Relaxed structures from a DFT study of the reaction O-Ni(iPr-amd)* + H2O + H2O → O-Ni(OH)* + HiPr-amd + H2O (co-reactant's ligand exchange; following O-H* + Ni(iPr-amd)2 → O-Ni(iPr-amd)* + HiPr-amd; the grafted Ni is bonded to one O and one OH of the surface; iPr-amd = N,N'-diisopropylacetamidinato) on α-cristobalite SiO2(101) with 4.9 single silanols per nm²

They can include metastable forms and reference structures, such as a clean host or a free molecule. Learned potentials proposed many of the starting structures, and made any amorphous part.

A slab (C8H32N2NiO64Si32, net moment 2 μB), relaxed in r2SCAN+rVV10 with the first 40 atoms held:
139
Lattice="12.8567 0 0 -2.0524 12.6918 0 0 0 27.5" pbc="T T F"
H 7.08 2.814 6
H 3.353 5.987 6
H -0.375 9.16 6
H 8.755 12.333 6
H 1.73 0.184 6.474
H 10.859 3.357 6.474
H 7.132 6.53 6.474
H 3.405 9.703 6.474
O 5.86 1.102 7.332
O 2.133 4.275 7.332
O 11.262 7.448 7.332
O 7.535 10.621 7.332
Si 6.589 2.542 7.355
Si 2.862 5.715 7.355
Si -0.866 8.888 7.355
Si 8.264 12.061 7.355
Si 2.254 0.294 7.843
O 9.266 0.518 7.774
Si 11.383 3.467 7.843
O 5.539 3.691 7.774
Si 7.656 6.64 7.843
O 1.812 6.864 7.774
Si 3.929 9.813 7.843
O 10.942 10.037 7.774
O 0 2.816 7.898
O 9.129 5.989 7.898
O 5.402 9.162 7.898
O 1.675 12.335 7.898
Si 5.232 0.017 8.345
O 2.383 1.84 8.29
Si 1.505 3.19 8.345
O 11.512 5.013 8.29
Si 10.634 6.363 8.345
O 7.785 8.186 8.29
Si 6.907 9.536 8.345
O 4.058 11.358 8.29
O 7.806 2.577 8.414
O 4.078 5.75 8.414
O 0.351 8.923 8.414
O 9.48 12.096 8.414
Si 1.648 8.065 8.847
Si 10.779 11.241 8.844
Si 9.104 1.715 8.862
O 10.407 2.673 8.863
Si 5.377 4.894 8.856
O 6.682 5.846 8.864
O 2.952 9.019 8.867
O -0.772 12.191 8.866
O 5.256 0.682 9.814
O 1.538 3.827 9.825
O 10.632 6.982 9.837
O 6.962 10.162 9.824
O 1.42 7.496 10.342
O 10.577 10.664 10.339
O 8.928 1.131 10.359
O 5.173 4.354 10.365
O 0.072 2.146 11.215
O 5.505 8.495 11.244
O 1.824 11.657 11.196
Si 4.637 0.408 11.273
Si 0.866 3.558 11.261
O 9.235 5.315 11.321
Si 10.001 6.742 11.304
Si 6.296 9.913 11.267
O -0.144 4.767 11.607
O 5.271 11.114 11.57
O 3.59 1.574 11.66
O 8.991 7.949 11.664
Si 9.387 1.307 11.907
Si 5.652 4.536 11.903
Si 1.944 7.661 11.862
Si 11.075 10.872 11.859
O 3.418 7.046 12.024
O 10.881 0.727 12.144
O 7.117 3.901 12.11
O -0.3 10.243 12.062
O 9.478 2.872 12.297
O 5.767 6.087 12.348
O 2.07 9.23 12.269
Si 1.248 10.61 12.268
O -1.635 12.43 12.257
O 5.801 0.396 12.38
Si 12.425 1.113 12.364
O 2.011 3.543 12.399
Si 8.659 4.258 12.416
O 11.195 6.771 12.397
Si 4.941 7.473 12.372
O 7.45 9.917 12.399
Si 3.346 2.715 12.792
O 4.602 3.734 12.838
Si -0.359 5.889 12.757
O 0.918 6.885 12.841
Si 8.787 9.096 12.798
O 10.061 10.097 12.839
Si 5.038 12.169 12.793
O 8.373 0.481 12.854
O 1.478 11.352 13.738
O -0.178 1.798 13.826
O 5.116 8.141 13.843
O 8.78 4.883 13.909
H 5.008 9.099 13.944
H 0.748 1.82 14.112
O 4.714 11.369 14.136
O 2.993 2.066 14.231
H 9.663 5.112 14.223
O -0.666 5.171 14.184
H -0.413 4.245 14.269
O 8.665 8.478 14.287
H 5.953 2.353 14.357
H 0.749 11.305 14.37
H 7.878 7.959 14.475
H 3.637 1.505 14.738
Ni 3.11 11.564 15.046
H 7.201 1.367 15.128
H -0.311 9.867 15.246
C 6.468 2.16 15.297
H 7.008 3.066 15.575
N 4.684 0.624 15.923
H -0.937 11.367 15.982
H 1.723 8.74 16.214
C -0.517 10.379 16.193
C 5.504 1.751 16.398
N 1.715 11.394 16.476
H 4.843 2.604 16.615
H -1.29 9.792 16.691
C 1.782 12.676 16.758
C 0.748 10.47 17.052
C 1.403 9.104 17.194
H 6.928 0.528 17.456
H 1.969 0.533 17.634
H 0.703 8.379 17.611
C 6.282 1.386 17.66
C 3.036 0.664 17.828
H 2.28 9.156 17.839
H 3.251 1.729 17.86
H 6.915 2.219 17.972
H 0.459 10.829 18.048
H 5.626 1.13 18.493
H 3.242 0.23 18.808

A slab (C8H36N2NiO66Si32), relaxed in r2SCAN+rVV10 with the first 40 atoms held:
145
Lattice="12.8567 0 0 -2.0524 12.6918 0 0 0 27.5" pbc="T T F"
H 7.08 2.814 6
H 3.353 5.987 6
H -0.375 9.16 6
H 8.755 12.333 6
H 1.73 0.184 6.474
H 10.859 3.357 6.474
H 7.132 6.53 6.474
H 3.405 9.703 6.474
O 5.86 1.102 7.332
O 2.133 4.275 7.332
O 11.262 7.448 7.332
O 7.535 10.621 7.332
Si 6.589 2.542 7.355
Si 2.862 5.715 7.355
Si -0.866 8.888 7.355
Si 8.264 12.061 7.355
Si 2.254 0.294 7.843
O 9.266 0.518 7.774
Si 11.383 3.467 7.843
O 5.539 3.691 7.774
Si 7.656 6.64 7.843
O 1.812 6.864 7.774
Si 3.929 9.813 7.843
O 10.942 10.037 7.774
O 0 2.816 7.898
O 9.129 5.989 7.898
O 5.402 9.162 7.898
O 1.675 12.335 7.898
Si 5.232 0.017 8.345
O 2.383 1.84 8.29
Si 1.505 3.19 8.345
O 11.512 5.013 8.29
Si 10.634 6.363 8.345
O 7.785 8.186 8.29
Si 6.907 9.536 8.345
O 4.058 11.358 8.29
O 7.806 2.577 8.414
O 4.078 5.75 8.414
O 0.351 8.923 8.414
O 9.48 12.096 8.414
Si 1.644 8.064 8.848
Si 10.771 11.239 8.838
Si 9.108 1.718 8.855
O 10.409 2.675 8.862
Si 5.38 4.896 8.854
O 6.682 5.85 8.862
O 2.951 9.016 8.869
O -0.772 12.182 8.869
O 5.27 0.603 9.848
O 1.575 3.808 9.837
O 10.69 7.017 9.816
O 6.919 10.155 9.84
O 1.396 7.477 10.333
O 10.468 10.659 10.31
O 8.943 1.149 10.357
O 5.217 4.347 10.364
O 0.229 2.042 11.219
O 9.329 5.252 11.181
Si 4.716 0.37 11.343
Si 0.959 3.484 11.288
Si 10.069 6.688 11.26
O 5.57 8.493 11.35
Si 6.347 9.912 11.331
O 1.899 11.635 11.42
O 3.68 1.564 11.677
O -0.106 4.64 11.659
O 9.015 7.84 11.66
O -0.269 10.105 11.699
Si 1.958 7.601 11.841
Si -1.736 10.773 11.777
O 5.349 11.1 11.752
Si 9.487 1.318 11.875
Si 5.736 4.545 11.887
O 3.443 6.989 11.91
O 10.971 0.7 12.043
O 7.216 3.93 12.085
O -1.567 12.311 12.245
Si 12.52 1.008 12.335
O 9.595 2.879 12.291
Si 8.769 4.262 12.342
O 5.828 6.092 12.337
O 2.055 9.149 12.318
Si 1.169 10.505 12.306
O 5.905 0.43 12.426
O 2.102 3.494 12.436
O 11.249 6.697 12.365
Si 4.923 7.434 12.392
O 7.578 9.905 12.391
Si 3.469 2.708 12.806
O 4.711 3.738 12.838
Si -0.319 5.808 12.758
O 0.977 6.772 12.83
Si 8.874 9.016 12.76
O 10.178 9.968 12.811
O 8.498 0.533 12.864
Si 5.147 12.243 12.901
O -0.142 1.671 13.817
O 8.977 5.007 13.784
O 0.9 10.955 13.844
O 4.791 8.051 13.875
H 9.886 5.001 14.118
H 0.735 1.568 14.205
O -0.695 5.134 14.196
O 8.67 8.371 14.243
O 3.251 2.046 14.272
H 8.616 7.409 14.289
H 1.349 11.689 14.292
H 7.302 2.053 14.362
H -0.351 4.248 14.354
H 5.516 8.508 14.418
O 4.963 11.635 14.359
H 3.746 9.298 14.566
H 4.045 1.679 14.71
H 2.256 9.707 14.769
H 6.137 3.263 14.911
H 5.998 10.352 15.011
H 7.219 9.352 15.124
O 3.142 9.818 15.146
C 6.964 2.626 15.226
O 6.288 9.476 15.356
Ni 3.417 11.702 15.384
H 7.786 3.269 15.545
H -0.743 11.725 15.641
N 5.442 0.83 15.926
H 8.15 0.285 16.073
H 0.529 9.618 16.06
C 6.545 1.702 16.355
N 1.859 12.072 16.424
H 1.452 0.416 16.736
C -0.577 12.018 16.68
C 4.443 0.536 16.779
C 7.717 0.876 16.88
C 0.778 9.942 17.072
H 6.173 2.322 17.179
C 0.758 11.458 17.175
H 8.486 1.535 17.287
H 1.75 9.534 17.346
H -1.398 11.625 17.282
H 7.395 0.192 17.67
H 4.078 2.441 17.662
H 0.023 9.528 17.741
C 4.029 1.387 17.934
H 0.879 11.714 18.235
H 3.016 1.156 18.252
H 4.699 1.231 18.784

A slab (C8H36N2NiO66Si32), relaxed in r2SCAN+rVV10 with the first 40 atoms held:
145
Lattice="12.8567 0 0 -2.0524 12.6918 0 0 0 27.5" pbc="T T F"
H 7.08 2.814 6
H 3.353 5.987 6
H -0.375 9.16 6
H 8.755 12.333 6
H 1.73 0.184 6.474
H 10.859 3.357 6.474
H 7.132 6.53 6.474
H 3.405 9.703 6.474
O 5.86 1.102 7.332
O 2.133 4.275 7.332
O 11.262 7.448 7.332
O 7.535 10.621 7.332
Si 6.589 2.542 7.355
Si 2.862 5.715 7.355
Si -0.866 8.888 7.355
Si 8.264 12.061 7.355
Si 2.254 0.294 7.843
O 9.266 0.518 7.774
Si 11.383 3.467 7.843
O 5.539 3.691 7.774
Si 7.656 6.64 7.843
O 1.812 6.864 7.774
Si 3.929 9.813 7.843
O 10.942 10.037 7.774
O 0 2.816 7.898
O 9.129 5.989 7.898
O 5.402 9.162 7.898
O 1.675 12.335 7.898
Si 5.232 0.017 8.345
O 2.383 1.84 8.29
Si 1.505 3.19 8.345
O 11.512 5.013 8.29
Si 10.634 6.363 8.345
O 7.785 8.186 8.29
Si 6.907 9.536 8.345
O 4.058 11.358 8.29
O 7.806 2.577 8.414
O 4.078 5.75 8.414
O 0.351 8.923 8.414
O 9.48 12.096 8.414
Si 1.643 8.06 8.839
Si 9.107 1.719 8.86
O 10.408 2.676 8.863
Si 5.376 4.89 8.86
O 6.678 5.849 8.864
O 2.95 9.014 8.87
Si 10.79 11.24 8.858
O -0.773 12.203 8.862
O 5.19 0.681 9.81
O 1.549 3.895 9.785
O 10.652 7.023 9.819
O 6.9 10.141 9.842
O 1.364 7.429 10.295
O 8.945 1.162 10.371
O 5.202 4.313 10.363
O 10.701 10.678 10.378
O 0.172 2.18 11.174
Si 0.89 3.63 11.22
O 9.213 5.379 11.249
Si 4.66 0.51 11.317
Si 10.012 6.787 11.276
Si 6.304 9.99 11.335
O 5.514 8.584 11.468
O 1.911 11.744 11.463
O -0.189 4.782 11.558
O 5.316 11.222 11.65
O 3.584 1.651 11.698
O 9.019 8.004 11.654
Si 1.943 7.59 11.789
Si 9.453 1.384 11.899
Si 5.683 4.536 11.898
O 3.418 6.95 11.865
Si -1.662 10.924 11.909
O 10.949 0.814 12.116
O 7.159 3.93 12.143
O 2.112 9.155 12.142
O -0.182 10.349 12.236
O 5.929 0.663 12.29
Si 12.495 1.187 12.342
O 9.546 2.958 12.267
O 2.062 3.724 12.32
O 5.812 6.103 12.259
O -1.588 12.495 12.267
Si 8.7 4.327 12.379
O 11.191 6.795 12.386
Si 4.878 7.415 12.392
O 7.544 10.055 12.38
Si 1.407 10.57 12.438
Si -0.372 5.888 12.728
Si 3.326 2.826 12.793
O 0.934 6.845 12.814
Si 8.845 9.173 12.763
O 10.138 10.139 12.848
Si 5.063 12.358 12.796
O 8.465 0.581 12.89
O 4.641 3.77 12.877
O -0.119 1.938 13.775
O 8.917 5.024 13.841
O 4.719 7.867 13.932
H 0.82 2.026 14.03
O 1.89 10.922 13.976
H 9.835 5.048 14.146
O -0.718 5.14 14.133
O 2.8 2.246 14.206
H -0.443 4.217 14.206
O 8.578 8.539 14.241
O 4.617 11.699 14.176
H 8.56 7.579 14.313
H 5.313 8.546 14.392
H 7.363 2.226 14.471
H 2.184 10.086 14.498
H 3.165 1.487 14.742
H 3.349 8.424 14.777
H 5.555 10.501 14.868
Ni 2.983 12.252 14.938
H -0.347 11.153 15.007
H 1.022 0.091 15.073
H 6.884 9.649 15.066
O 2.723 8.938 15.344
O 5.936 9.666 15.252
H 6.456 3.41 15.417
C 7.24 2.652 15.467
H 8.296 0.135 15.645
H 8.174 3.141 15.746
C -0.687 11.943 15.675
N 3.587 0.309 15.92
H 3.295 9.303 16.03
N 5.652 0.907 16.075
H -1.541 11.563 16.238
C 6.893 1.559 16.468
C 8.019 0.543 16.615
C 0.42 12.356 16.631
C 4.489 1.028 16.652
H 1.233 10.361 16.797
H 8.892 1.032 17.051
H 2.059 0.417 17.317
H 5.671 12.408 17.264
H 6.726 2.017 17.45
C 0.898 11.164 17.457
H 3.198 2.347 17.696
C 4.142 1.827 17.863
H 4.909 2.561 18.092
H 0.085 10.77 18.07
H 1.725 11.436 18.118
H 4.013 1.178 18.733

A slab (C8H36N2NiO66Si32), relaxed in r2SCAN+rVV10 with the first 40 atoms held:
145
Lattice="12.8567 0 0 -2.0524 12.6918 0 0 0 27.5" pbc="T T F"
H 7.08 2.814 6
H 3.353 5.987 6
H -0.375 9.16 6
H 8.755 12.333 6
H 1.73 0.184 6.474
H 10.859 3.357 6.474
H 7.132 6.53 6.474
H 3.405 9.703 6.474
O 5.86 1.102 7.332
O 2.133 4.275 7.332
O 11.262 7.448 7.332
O 7.535 10.621 7.332
Si 6.589 2.542 7.355
Si 2.862 5.715 7.355
Si -0.866 8.888 7.355
Si 8.264 12.061 7.355
Si 2.254 0.294 7.843
O 9.266 0.518 7.774
Si 11.383 3.467 7.843
O 5.539 3.691 7.774
Si 7.656 6.64 7.843
O 1.812 6.864 7.774
Si 3.929 9.813 7.843
O 10.942 10.037 7.774
O 0 2.816 7.898
O 9.129 5.989 7.898
O 5.402 9.162 7.898
O 1.675 12.335 7.898
Si 5.232 0.017 8.345
O 2.383 1.84 8.29
Si 1.505 3.19 8.345
O 11.512 5.013 8.29
Si 10.634 6.363 8.345
O 7.785 8.186 8.29
Si 6.907 9.536 8.345
O 4.058 11.358 8.29
O 7.806 2.577 8.414
O 4.078 5.75 8.414
O 0.351 8.923 8.414
O 9.48 12.096 8.414
Si 1.644 8.065 8.85
Si 10.775 11.239 8.842
Si 9.107 1.719 8.852
O 10.409 2.676 8.862
Si 5.38 4.893 8.85
O 6.68 5.851 8.863
O 2.954 9.013 8.869
O -0.772 12.185 8.868
O 5.294 0.631 9.832
O 1.573 3.798 9.841
O 10.678 7.017 9.818
O 6.887 10.154 9.845
O 8.943 1.14 10.348
O 5.213 4.303 10.344
O 1.381 7.502 10.34
O 10.513 10.667 10.327
O 0.214 2.025 11.214
O 9.319 5.252 11.182
Si 4.706 0.338 11.301
Si 0.958 3.461 11.29
Si 10.067 6.684 11.267
Si 6.338 9.908 11.348
O 1.923 11.579 11.282
O 5.592 8.472 11.386
O 3.63 1.495 11.646
O -0.099 4.621 11.668
O 9.02 7.834 11.69
Si 1.965 7.592 11.844
O -0.239 10.129 11.794
Si -1.715 10.776 11.808
O 5.328 11.071 11.815
Si 9.482 1.311 11.866
Si 5.735 4.483 11.865
O 3.443 6.959 11.857
O 10.959 0.675 12.044
O 7.222 3.885 12.063
Si 12.503 1.007 12.343
O 9.614 2.873 12.273
Si 8.767 4.244 12.332
O 5.818 6.032 12.299
Si 1.246 10.515 12.295
O -1.567 12.315 12.294
O 5.865 0.41 12.414
O 2.101 3.445 12.439
O 11.257 6.683 12.361
Si 4.92 7.377 12.374
O 2.083 9.13 12.359
O 7.594 9.93 12.377
O 8.472 0.544 12.845
Si 3.463 2.636 12.788
O 4.717 3.654 12.809
Si -0.312 5.794 12.761
O 0.987 6.755 12.829
Si 8.869 9.026 12.772
O 10.186 9.96 12.823
Si 5.118 12.262 12.921
O -0.179 1.697 13.815
O 8.964 4.98 13.78
O 1.242 11.087 13.814
O 4.762 7.917 13.878
H 1.107 12.025 13.987
H 9.87 4.97 14.12
H 0.697 1.614 14.21
O 3.259 1.938 14.239
O -0.689 5.122 14.2
H -0.373 4.223 14.341
H 8.614 7.446 14.329
O 8.607 8.408 14.26
H 5.427 8.491 14.332
O 4.929 11.743 14.41
H 7.441 1.942 14.509
H 3.157 9.481 14.61
H 4.067 1.665 14.742
H 6.225 3.206 14.739
H 5.947 10.487 14.941
C 6.993 2.616 15.238
H 7.099 9.399 15.17
O 6.164 9.599 15.326
O 3.364 9.844 15.485
Ni 3.397 11.792 15.498
H 7.771 3.297 15.587
H -0.629 11.628 15.56
H 4.269 9.528 15.656
N 5.322 0.959 15.955
H 0.809 9.64 16.143
C 6.412 1.84 16.403
H 7.948 0.328 16.452
H 1.42 0.378 16.591
C -0.57 11.979 16.592
N 1.872 12.122 16.585
C 4.343 0.642 16.844
C 7.485 1.039 17.138
H 5.979 2.563 17.106
H -1.435 11.587 17.131
C 0.825 9.979 17.178
C 0.727 11.493 17.24
H 8.259 1.705 17.525
H 3.783 2.578 17.541
H 1.745 9.621 17.638
H -0.025 9.54 17.703
C 3.845 1.557 17.915
H 7.059 0.48 17.976
H 2.865 1.252 18.271
H 0.724 11.79 18.298
H 4.532 1.557 18.766

A slab (C8H36N2NiO66Si32), relaxed in r2SCAN+rVV10 with the first 40 atoms held:
145
Lattice="12.8567 0 0 -2.0524 12.6918 0 0 0 27.5" pbc="T T F"
H 7.08 2.814 6
H 3.353 5.987 6
H -0.375 9.16 6
H 8.755 12.333 6
H 1.73 0.184 6.474
H 10.859 3.357 6.474
H 7.132 6.53 6.474
H 3.405 9.703 6.474
O 5.86 1.102 7.332
O 2.133 4.275 7.332
O 11.262 7.448 7.332
O 7.535 10.621 7.332
Si 6.589 2.542 7.355
Si 2.862 5.715 7.355
Si -0.866 8.888 7.355
Si 8.264 12.061 7.355
Si 2.254 0.294 7.843
O 9.266 0.518 7.774
Si 11.383 3.467 7.843
O 5.539 3.691 7.774
Si 7.656 6.64 7.843
O 1.812 6.864 7.774
Si 3.929 9.813 7.843
O 10.942 10.037 7.774
O 0 2.816 7.898
O 9.129 5.989 7.898
O 5.402 9.162 7.898
O 1.675 12.335 7.898
Si 5.232 0.017 8.345
O 2.383 1.84 8.29
Si 1.505 3.19 8.345
O 11.512 5.013 8.29
Si 10.634 6.363 8.345
O 7.785 8.186 8.29
Si 6.907 9.536 8.345
O 4.058 11.358 8.29
O 7.806 2.577 8.414
O 4.078 5.75 8.414
O 0.351 8.923 8.414
O 9.48 12.096 8.414
Si 1.644 8.06 8.83
Si 9.106 1.719 8.861
O 10.408 2.676 8.863
Si 5.375 4.891 8.858
O 6.679 5.847 8.865
O 2.949 9.015 8.869
Si 10.788 11.238 8.859
O -0.774 12.202 8.862
O 5.217 0.686 9.81
O 1.523 3.882 9.798
O 10.656 7.019 9.821
O 6.913 10.155 9.83
O 1.395 7.389 10.276
O 8.934 1.173 10.374
O 5.179 4.335 10.365
O 10.7 10.656 10.37
Si 4.681 0.536 11.317
O 0.188 2.222 11.283
Si 0.92 3.663 11.271
O 9.249 5.397 11.305
Si 10.05 6.805 11.297
Si 6.336 10.004 11.325
O 5.579 8.581 11.478
O 1.884 11.797 11.457
O -0.121 4.843 11.639
O 5.319 11.215 11.626
O 3.63 1.697 11.687
Si 2.008 7.631 11.74
O 9.056 8.018 11.678
Si 9.466 1.371 11.897
Si 5.713 4.533 11.884
O 3.472 6.975 11.87
Si -1.647 10.906 11.896
O 7.187 3.901 12.044
O 2.18 9.213 11.979
O 10.956 0.779 12.067
O -0.162 10.32 12.202
O -1.567 12.481 12.225
O 5.937 0.638 12.315
O 9.559 2.938 12.3
O 2.129 3.764 12.329
O 5.862 6.097 12.279
Si 12.491 1.156 12.372
Si 8.713 4.307 12.382
O 11.243 6.829 12.388
Si 4.939 7.417 12.395
O 7.58 10.1 12.354
Si 1.423 10.574 12.377
Si 3.374 2.848 12.806
Si -0.292 5.983 12.779
O 1.003 6.97 12.829
Si 8.853 9.192 12.78
Si 5.084 12.334 12.789
O 8.48 0.56 12.889
O 4.696 3.784 12.898
O 10.175 10.125 12.861
O -0.22 1.782 13.863
O 8.939 4.905 13.882
O 4.761 7.884 13.94
O 1.921 10.835 13.934
H 8.675 5.817 14.049
H 0.668 2.07 14.122
O 2.874 2.254 14.219
O 8.529 8.504 14.214
O 4.663 11.634 14.163
O -0.41 5.382 14.276
H 5.364 8.535 14.382
H 2.083 9.94 14.399
H 7.321 2.176 14.453
H 11.661 4.863 14.47
H 3.205 1.452 14.695
H 3.218 8.238 14.681
H 7.813 8.953 14.695
H 1.714 7.886 14.756
H 5.609 10.539 14.822
Ni 3.008 12.143 14.93
O 2.357 8.547 15.045
H -0.32 10.982 14.976
H -0.973 12.625 14.988
O 6.141 9.761 15.195
C 7.171 2.605 15.445
H 6.346 3.317 15.381
C -0.659 11.795 15.618
H 8.298 0.096 15.65
H 8.078 3.144 15.719
N 3.598 0.185 15.894
N 5.653 0.806 16.076
H 5.951 9.754 16.137
H -1.532 11.442 16.17
C 6.87 1.507 16.457
C 8.034 0.536 16.61
C 4.478 0.923 16.63
C 0.433 12.214 16.589
H 1.368 10.27 16.762
H 8.904 1.068 16.998
H 2.055 0.266 17.274
H 5.728 12.426 17.308
H 6.691 1.969 17.435
C 0.928 11.028 17.414
H 3.15 2.242 17.624
C 4.098 1.74 17.819
H 4.85 2.492 18.044
H 0.103 10.567 17.96
H 1.69 11.333 18.136
H 3.966 1.108 18.7

A slab (C8H32N2NiO64Si32), relaxed in r2SCAN+rVV10 with the first 40 atoms held:
139
Lattice="12.8567 0 0 -2.0524 12.6918 0 0 0 27.5" pbc="T T F"
H 7.08 2.814 6
H 3.353 5.987 6
H -0.375 9.16 6
H 8.755 12.333 6
H 1.73 0.184 6.474
H 10.859 3.357 6.474
H 7.132 6.53 6.474
H 3.405 9.703 6.474
O 5.86 1.102 7.332
O 2.133 4.275 7.332
O 11.262 7.448 7.332
O 7.535 10.621 7.332
Si 6.589 2.542 7.355
Si 2.862 5.715 7.355
Si -0.866 8.888 7.355
Si 8.264 12.061 7.355
Si 2.254 0.294 7.843
O 9.266 0.518 7.774
Si 11.383 3.467 7.843
O 5.539 3.691 7.774
Si 7.656 6.64 7.843
O 1.812 6.864 7.774
Si 3.929 9.813 7.843
O 10.942 10.037 7.774
O 0 2.816 7.898
O 9.129 5.989 7.898
O 5.402 9.162 7.898
O 1.675 12.335 7.898
Si 5.232 0.017 8.345
O 2.383 1.84 8.29
Si 1.505 3.19 8.345
O 11.512 5.013 8.29
Si 10.634 6.363 8.345
O 7.785 8.186 8.29
Si 6.907 9.536 8.345
O 4.058 11.358 8.29
O 7.806 2.577 8.414
O 4.078 5.75 8.414
O 0.351 8.923 8.414
O 9.48 12.096 8.414
Si 1.647 8.063 8.844
Si 10.784 11.242 8.848
Si 9.104 1.715 8.863
O 10.407 2.673 8.864
Si 5.376 4.892 8.862
O 6.682 5.844 8.864
O 2.95 9.019 8.868
O -0.772 12.197 8.865
O 5.202 0.702 9.801
O 1.542 3.857 9.807
O 10.636 6.989 9.835
O 6.959 10.161 9.825
O 1.406 7.469 10.326
O 8.928 1.135 10.364
O 5.176 4.358 10.379
O 10.641 10.676 10.357
O 0.124 2.152 11.198
Si 0.878 3.587 11.241
Si 4.651 0.454 11.289
O 9.255 5.314 11.314
Si 10.011 6.748 11.303
O 5.521 8.493 11.259
Si 6.303 9.917 11.276
O 1.893 11.677 11.313
O -0.167 4.765 11.589
O 5.274 11.116 11.576
O 3.571 1.575 11.718
O 9.003 7.954 11.671
Si 1.959 7.621 11.834
Si 9.4 1.302 11.91
Si 5.661 4.535 11.919
Si -1.729 10.893 11.884
O 3.432 6.997 11.965
O 10.908 0.751 12.126
O 7.131 3.91 12.115
O -0.239 10.301 12.148
O 2.118 9.189 12.221
O 5.892 0.539 12.3
O 9.474 2.866 12.315
Si 1.334 10.576 12.339
O -1.615 12.456 12.284
Si 12.448 1.143 12.355
O 2.042 3.627 12.355
Si 8.673 4.266 12.415
O 5.779 6.085 12.369
O 11.206 6.78 12.396
Si 4.933 7.461 12.367
O 7.473 9.933 12.393
Si -0.355 5.884 12.748
Si 3.331 2.758 12.807
O 0.936 6.861 12.828
Si 8.812 9.115 12.795
O 10.094 10.106 12.834
Si 5.021 12.2 12.769
O 8.418 0.441 12.864
O 4.627 3.722 12.871
O -0.17 1.87 13.802
O 5.047 8.13 13.841
O 8.809 4.911 13.898
O 1.627 11.141 13.884
H 4.835 9.068 13.953
H 0.763 1.976 14.053
O 4.535 11.435 14.078
O 2.849 2.173 14.239
H -0.464 4.21 14.221
O -0.66 5.153 14.17
H 9.692 5.172 14.187
O 8.692 8.512 14.291
H 0.822 11.426 14.339
H 7.436 2.031 14.492
H 7.906 7.994 14.486
H 3.282 1.476 14.791
Ni 3.04 12.09 14.973
H 1.241 0.026 15.137
H -0.469 10.989 15.447
C 7.418 2.39 15.521
H 6.301 12.453 15.476
H 6.654 3.167 15.596
H 8.387 2.842 15.738
C -0.617 11.973 15.909
N 3.726 0.23 16.037
N 5.849 0.639 16.154
C 8.234 0.187 16.47
C 7.136 1.24 16.48
H -1.531 11.869 16.496
C 4.708 0.885 16.73
H 9.176 0.644 16.774
C 0.552 12.366 16.81
H 1.375 10.381 17.012
H 5.948 12.067 17.16
H 2.247 0.47 17.476
H 7.063 1.639 17.499
H 3.548 2.349 17.738
C 0.996 11.177 17.659
C 4.452 1.763 17.91
H 5.28 2.444 18.085
H 0.161 10.777 18.237
H 1.794 11.453 18.35
H 4.297 1.169 18.814
